Compound  Space group  System  Functional  Superconducting temperature by anisotropic Eliashberg theory in r2SCAN, with any correction for spin-orbit coupling [K]
Y₂ZrN₃  #164  -  anisotropic Eliashberg theory in r²SCAN  1.0
LaMg₄Pd  #51  -  anisotropic Eliashberg theory in r²SCAN  0.6
Sc₅Ge₃  #193  -  anisotropic Eliashberg theory in r²SCAN  0.0
Mg2Rh5SiB2  P4/mbm  -  anisotropic Eliashberg theory in r²SCAN  0.0
ScCuSi  Pnma  spin-orbit: if heavy  anisotropic Eliashberg theory in r²SCAN  0.0
LaPd₅  #191  -  anisotropic Eliashberg theory in r²SCAN  3.0
Li13Ag3  Amm2  -  anisotropic Eliashberg theory in r²SCAN  0.4
YB₄  #127  -  anisotropic Eliashberg theory in r²SCAN  0.0
Zr₄CuGe  #97  -  anisotropic Eliashberg theory in r²SCAN  7.2
Zr2B3  Cmcm  -  anisotropic Eliashberg theory in r²SCAN  0.2
Zr2BN  Cmcm  -  anisotropic Eliashberg theory in r²SCAN  1.5
CaNiIn4  Cmcm  -  anisotropic Eliashberg theory in r²SCAN  0.0